Simulation summary

According to r2SCAN, rhombohedral AgScS2 (space group R3m, rhombohedral) has a formation energy per atom of -1.43 eV per atom.
According to r2SCAN, TbAgPo2 (space group P212121) has an average volume per atom of 32.1 A^3/atom.
At the r2SCAN level, tetragonal CaYSi4 (space group I-4m2, tetragonal) shows a magnetization M of 0.00 μ_B/atom.
According to r²SCAN, initial state alone, orthorhombic TbMgNi4H4 (space group Pmn21, orthorhombic) (element: Ni) has a site-averaged Ni 2p3/2 BE (initial-state approximation) of 852.72 eV and a span of 2p3/2 core-level energies over all nickel sites without final-state effects of 0.30 eV.
At the HSE06 level, tetragonal CsScI4 (space group I41/a, tetragonal) shows a theoretical VBM–CBM gap of 3.98 eV.
According to r²SCAN+rVV10, vacancy-ordered double perovskite cesium hexaiodotellurate(IV) has a theoretical density of 4.81 g/cc, an energy above the convex hull of competing phases of -81 meV/atom and a crystal binding energy relative to isolated atoms of 2.37 eV per atom. Measurements on it find a density of 4.7 g/cm³ (cubic).
According to r2SCAN, K4ZnBeO4 (space group I222) has an energy above the convex hull of competing phases of 48 meV/atom.
At the r2SCAN level, monoclinic dicesium dimolybdate (Cs2Mo2O7) (space group P21/c, monoclinic) shows a magnetization M of 0.00 μ_B/atom.
According to r2SCAN, orthorhombic niobium dioxide fluoride (NbO2F) (space group Pmma, orthorhombic) has an average volume per atom of 15.0 A^3/atom.
According to HSE06, orthorhombic Tl2Ag2SnTe4 (space group C222, orthorhombic) has a theoretical minimum direct band gap of 0.44 eV.
According to r2SCAN, Y2RhIn8 (space group P4/mmm) has an average volume per atom of 23.4 A^3/atom.
According to r²SCAN+rVV10, Ba2ZrSe4 (space group I4/mmm) has a min. optical phonon freq. of 31 1/cm and a maximum phonon frequency ω_max at Γ (with NAC) of 307 1/cm.